Simulation summary

According to DFT-PBEsol, the band of the O-H stretch of weakly hydrogen-bonded OH bonded to Si (the higher in wavenumber of 2 such; one mode per cell) at the reacting site before the step O-HfCl3* + NH3 → O-HfCl2(NH2)* + HCl (earlier: HfCl4 binds at O-H and loses Cl as HCl) on α-cristobalite SiO2(101) surface with 4.9 single silanol groups per nm² (1.6 nm² cell) has a ⟨d⟩ of the stretching bonds of 0.977 Å. According to DFT-PBEsol, the band of the P-H stretch of PH2 bonded to Si (2 modes per cell) at the reacting site after the step PH3(g) → PH2* + H* (at the two atoms of one dimer (bare Si and bare Ge)) on pristine Si(001)(2×1) (2.4 nm² cell) (remark: the product may have lower forms) has a ⟨d⟩ of the stretching bonds of 1.441 Å.